Calculations on Pb_Si in β-silicon nitride (charge -1, spin 1/2, about Cs symmetry, nucleus: Si with 4 N at 1.70 to 1.73 Å, 5.89 Å from the atom with the most spin, mean of 2 alike) with PBEsol on HSE06 geometries (remark: this charge is never the stable one; the isotropic part lacks core polarization) yield a ²⁹Si isotropic hyperfine coupling constant of -12.4 MHz and an axial spin-dipolar term b of the ²⁹Si A-tensor (A∥ = a_iso + 2b) of -0.52 MHz.